Task: estimate the PW91 result for vanadium at the Mo position in MoRu₃ [P6₃/mmc] (25% V doping).
Answer: density of states within about 0.4 eV of the Fermi level 1.035 states/eV per atom

Task: estimate the PBE+D3 result for AgInI₄ [P2/m].
Answer: formation energy -0.75 eV per atom

Q: What does HSE06@PBE give for a freestanding sheet of GeTe [Ibam] (layer count 1)?
A: The calculated smallest direct gap is 0.981 eV.

Q: What does PBE+D3(BJ) give for TaMoAs2I2 [Cm]?
A: The mean spacing of the layers is 6.363 Å.

Task: estimate the SCC-DFTB (tight binding) result for the (0001) surface plane of hcp Ag [P6₃/mmc] (t_film = 9.5 Å).
Answer: density of states within about 0.2 eV of the Fermi level 0.357 states/eV per atom

Task: estimate the PBE result for the (112̄0) surface plane of CaGaGeH [P3m1] (t_film = 4.2 Å).
Answer: electron affinity 3.50 eV

Task: estimate the PBE+D3(BJ) result for the (100) surface plane of ordered GaP₀.₅Sb₀.₅ [Pmn2₁] (t_film = 6.2 Å).
Answer: ionization potential 5.22 eV

Q: What does PBEsol give for Hf at the Zr position (Hf_Zr) in CdZrP₂ [P3m1] (1 in every 9 substituted)?
A: The lattice constant a is 4.345 Å, the lattice constant c is 5.469 Å, the mean distance from the doped site to its 5 nearest neighbours is 2.614 Å and the change in volume per atom is -0.124 %.

Task: estimate the PBEsol result for the (010) surface plane of marcasite-type NaO₂ (t_film = 5.6 Å).
Answer: surface energy 0.36 J/m²

Task: estimate the PBEsol result for RhCo [P63/mmc].
Answer: net magnetic moment 1.09 μB per atom

Task: estimate the PW91 result for In3GaAl2N6 [P3m1].
Answer: calculated widest gap near the Fermi level 0.364 eV and calculated gap between filled and empty levels 0.364 eV

Q: What does PBEsol+D3(BJ) give for the (112̄0) surface plane of ordered Cd₀.₅Zn₀.₅S [R3m] (t_film = 8.0 Å) (remark: doubtful: it includes the strain energy of another functional's geometry)?
A: The surface energy is 0.61 J/m².

Q: What does PBE+D3(BJ) give for a freestanding sheet of SnO [Pmn2₁] (layer count 1)?
A: The ionization potential is 5.39 eV.
Measurements on SnO (P4/nmm) find an ionisation energy of 4.65 eV (film, p-type, measured in air, photoelectron spectroscopy in air).

Q: What does PBE give for a neutral vacant Mo site (Vac_Mo) (site 2 of 2) in ordered W₀.₂₅Mo₀.₇₅N [P3̄m1] (32-atom simulation cell, with respect to the elemental phases)?
A: The formation energy is -0.12 eV.

Task: estimate the PBE result for the (111) surface plane of L12 Pd₃Sn (t_film = 11.5 Å).
Answer: calculated band gap 0.00 eV

Q: What does rev-vdW-DF2 give for CoI₂ [P3̄m1]?
A: The volume is 26.7 Å³ per atom.

Task: estimate the PET-MAD-S 1.6 (machine-learned potential) result for ZrSiC₂ [P6₃mc].
Answer: elastic constant C44 38.54 GPa, Poisson's ratio (Hill average) 0.309, longitudinal speed of sound in a polycrystal 7.477 km/s, transverse speed of sound in a polycrystal 3.927 km/s and elastic Debye temperature 550.4 K

Task: estimate the PBEsol result for AgCuClBr [P3m1].
Answer: lattice constant a 3.986 Å, lattice constant c 6.837 Å, density 5.062 g/cm³, mean distance to the nearest neighbour 2.388 Å and shortest distance between two atoms 2.271 Å

Task: estimate the PBE+D3(BJ) result for Al at the Zn position (Al_Zn) in a sheet of ZnIn₂S₄ (in-plane biaxial strain ε = +1.2%, substitution fraction 1/4).
Answer: lattice constant a 3.962 Å, height between the outermost atoms 9.356 Å, mean distance from the doped site to its 3 nearest neighbours 2.289 Å and change in area per atom 0.000 %

Task: estimate the PBEsol result for HfTi₂VO₈ [Pm].
Answer: lattice constant a 6.005 Å, lattice constant b 3.772 Å, lattice constant c 9.078 Å, density 3.661 g/cm³, mean distance to the nearest neighbour 1.835 Å and β of the conventional cell 91.39 °

Task: estimate the HSE06@PBE result for ordered Sn₀.₅Ge₀.₅O₂ [Cmmm].
Answer: calculated band gap 2.76 eV

Q: What does LDA give for a freestanding sheet of ordered InSe₀.₅S₀.₅ [R3m] (2 monolayers) (remark: doubtful)?
A: The electron affinity is 5.05 eV.

Task: estimate the PBEsol result for CdZnSeTe [R3m].
Answer: volume 27.9 Å³ per atom

Q: What does vdW-DF2 give for a freestanding sheet of MoSSe [Imm2] (2 monolayers)?
A: The ionization potential is 5.38 eV.

Task: estimate the PET-OMAD-S (machine-learned potential) result for Hf substituting for Ti (site 2 of 2) in Ti3VSi8 [C222] (1 in 6).
Answer: substitution energy 0.37 eV

Task: estimate the HSEsol result for ScSbSTe₂ [Cm] (remark: doubtful: the step to a band edge, which was taken from another method's bands, may not hold here).
Answer: calculated smallest direct gap 0.689 eV

Task: estimate the HSEsol result for a freestanding sheet of AlB₃N₄.
Answer: calculated band gap 5.19 eV

Task: estimate the rSCAN result for the (0001) surface of hexagonal-diamond Ge [P63/mmc] (13.4 Å film, hydrogen-capped) (remark: doubtful: it includes the strain energy of another functional's geometry).
Answer: surface energy relative to the bulk and H2 molecules 0.257 J/m²

Task: estimate the r²SCAN result for a neutral vacant B site (Vac_B) in AlB2-type TiB₂ (24-atom host supercell).
Answer: mean outward shift of the defect site's first shell of neighbours 0.023 Å and largest shift of a host atom 0.033 Å

Q: What does PET-MAD-S 1.6 (machine-learned potential) give for In5P3As2 [R3m]?
A: The volume is 26.8 Å³ per atom.

Q: What does LAK give for SrLiSn [P6₃/mmc]?
A: The density of states within about 0.4 eV of the Fermi level is 0.139 states/eV per atom.

Q: What does PBE give for YCuCoP2 [I-4m2]?
A: The volume is 14.5 Å³ per atom.